Simulation summary

Formula	System	Functional	Remark	Centroid of the lowest minority-spin Hf d-derived conduction-band level above the VBM [eV]	E_d,min − E_V for the lowest minority-spin Hf d level in the conduction band [eV]	top of the lowest minority-spin Hf d level in the conduction band above the valence band edge [eV]	Occupation of the lowest minority-spin Hf d level in the conduction band [%]	Hafnium share of the lowest minority-spin Hf d band in the conduction band [%]
F-43m GaAs with [Hf_Ga] = 1.4×10²¹ cm⁻³ (6.25% of Ga sites)	periodic dopants in charge state q = 0, undoped lattice parameters from r2SCAN, w/o SOC	LAK on r²SCAN geometries	not checked against measurements	2.46	1.88	3.19	0.0	40